Q: What does PBEsol on HSE06 geometries give for the Ga_Al–Ca_Al pair in AlN (charge 0, spin 1/2, about C1 symmetry, nucleus: Al with 4 N at 1.86 to 1.90 Å, 1.9 Å from the atom with the most spin) (remark: the isotropic part lacks core polarization)?
A: The isotropic component of the aluminum-27 hyperfine interaction is -19.1 MHz and the ²⁷Al anisotropic hyperfine constant b (A∥ = a + 2b) is 0.48 MHz.